Q: What does r²SCAN+rVV10 give for LaBaNO (010) in Pca2₁ (8.6-Å-thick slab)?
A: The E_vac − E_VBM is 1.67 eV.

Q: What does DFT-HSE06 give for the (010) surface of HfVO4 in P2/c (5.1 Å film)?
A: The mean nearest-neighbour (NN) spacing is 1.836 Å, the separation of the film's two opposite outermost atomic planes is 4.386 Å and the shortest nearest-neighbor distance is 1.744 Å.

Q: What does PET-OMAD-S+D3(BJ) (machine-learned potential) give for SnHfS₄ in Pmc2₁ (remark: without LO-TO splitting)?
A: The maximum zone-center phonon frequency (no LO-TO splitting) is 349 1/cm.

Q: What does r²SCAN+rVV10 give for Ga₂CoIr (110) in P4/mmm (4.2-Å-thick slab)?
A: The density of states N(E) averaged over approximately E_F ± 0.2 eV is 0.517 states/eV per atom, the spin polarisation in the vicinity of the Fermi level is -6.66 % and the largest on-site spin moment is 1.647 μB.

Task: estimate the DFT-PBEsol result for substitutional Zr on the Ta site (Zr_Ta) (site 1 of 3) in NbTa₄Hf₃C₈ in P2/m (1 out of 8).
Answer: density of states N(E) averaged over approximately E_F ± 0.4 eV 0.267 states/eV per atom

Q: What does DFT-HSE06 give for BiKSTe (112̄0) in R3m (4.3-Å-thick slab)?
A: The electron affinity is 2.27 eV.

Task: estimate the HSEsol result for substitutional Ni on the Co site (Ni_Co) in CoIrZrMg in F4̄3m (1 out of 8) (remark: doubtful).
Answer: total magnetic moment per cell 1.784 μB

Q: What does RS-DDH give for substitutional N on the O site (N_O) (site 1 of 4) in ordered Ba₀.₅Ca₀.₅SnO₃ in Pmn2₁ (1 out of 24)?
A: The calculated energy gap between occupied and unoccupied states is 3.182 eV, the total magnetic moment per cell is 1 μB and the largest on-site spin moment is 0.745 μB.

Q: What does DFT-r2SCAN give for a neutral vacant Ti site (Va_Ti) (site 2 of 3) in Hf₂Ti₅C₂N₅ in C2/m (cell size N_atoms = 42)?
A: The density of states N(E) averaged over approximately E_F ± 0.4 eV is 0.283 states/eV per atom.

Q: What does DFT-r2SCAN give for the (010) surface of PtNi2 in C2/m (7.3 Å film)?
A: The density of states N(E) averaged over approximately E_F ± 0.2 eV is 1.165 states/eV per atom, the spin polarisation in the vicinity of the Fermi level is -75.20 % and the largest on-site spin moment is 0.975 μB.

Task: estimate the r²SCAN+SOC result for the (101) surface of PtPd2Al in I4/mcm (11.1 Å film).
Answer: electron work function 4.96 eV

Task: estimate the HSEsol result for ordered InP₀.₂₅As₀.₂₅Sb₀.₅ in I4̄2m.
Answer: calculated widest DOS gap near the Fermi level E_F 0.211 eV and calculated energy gap between occupied and unoccupied states 0.211 eV

Q: What does DFT-PBEsol give for Co₂Zr₃Mg (110) in P4/mmm (8.6-Å-thick slab)?
A: The mean nearest-neighbour (NN) spacing is 2.619 Å, the separation of the film's two opposite outermost atomic planes is 6.911 Å and the shortest nearest-neighbor distance is 2.479 Å.

Task: estimate the r²SCAN+D3(BJ) result for ordered Ba₀.₅Sr₀.₅As₂F₈ in C2/m.
Answer: average distance d_avg from Ba to the 14 nearest atoms 3.125 Å and average distance d_avg from Sr to the 14 nearest atoms 2.998 Å

Q: What does DFT-r2SCAN give for Na substituting for Pb (site 3 of 7) in Pb7SSe4Te2 in Fmm2 (1 in 14)?
A: The unit-cell parameter c is 44.42 Å, the ⟨d_NN⟩ (dopant site, 6-fold coordination) is 3.161 Å and the relative change in mean atomic volume is -1.115 %.

Task: estimate the r²SCAN+D3(BJ)-ATM result for Zr₃Sc₂N₄ in P3̄m1 (remark: doubtful: the average over energy may be far from the value at the Fermi level itself, and can even change the other way).
Answer: density of states N(E) averaged over approximately E_F ± 0.2 eV 0.346 states/eV per atom

Q: What does HISS+SOC give for ordered Ba₀.₈Ca₀.₂F₂ (100) in I4/m (9.5-Å-thick slab)?
A: The calculated VBM–CBM gap is 6.33 eV.

Q: What does PET-OMAD-S (machine-learned potential) give for substitutional Sb on the P site (Sb_P) (8-fold site) in Cu₂La₂P₃ in P1̄ (1 out of 12)?
A: The substitution energy is 1.00 eV.

Task: estimate the rev-vdW-DF2 result for Cu₃Pt in Fmmm.
Answer: density of states N(E) averaged over approximately E_F ± 0.4 eV 0.393 states/eV per atom

Task: estimate the DFT-PBEsol result for the (100) surface of V3C in Pmmn (8.3 Å film).
Answer: density of states N(E) averaged over approximately E_F ± 0.2 eV 0.949 states/eV per atom, spin polarisation in the vicinity of the Fermi level -26.62 % and largest on-site spin moment 0.708 μB

Task: estimate the DFT-PBEsol result for substitutional Hf on the Yb site (Hf_Yb) (3-fold site) in CdCu₂Yb₅ in Fmmm (1 out of 20).
Answer: cell length a 10.69 Å, lattice parameter b 10.72 Å, unit-cell parameter c 13.61 Å, ⟨d_NN⟩ (dopant site, 3-fold coordination) 2.729 Å and relative change in mean atomic volume -1.873 %

Q: What does DFT-PBEsol give for a neutral vacant Rh site (Va_Rh) in AlRh₂Ti in I4/mmm (cell size N_atoms = 32)?
A: The density of states N(E) averaged over approximately E_F ± 0.4 eV is 0.402 states/eV per atom.

Q: What does mBEEF give for AlZn₂AgLa₄ (101̄0) in R3̄m (7.6-Å-thick slab) (remark: doubtful: it includes the strain energy of another functional's geometry)?
A: The specific surface energy is 0.88 J/m².

Q: What does DFT-PBEsol give for Ni₂PdFe₆Mn₃ in P4mm (remark: doubtful)?
A: The density of states N(E) averaged over approximately E_F ± 0.4 eV is 1.141 states/eV per atom, the spin polarisation in the vicinity of the Fermi level is 3.53 % and the largest on-site spin moment is 2.489 μB.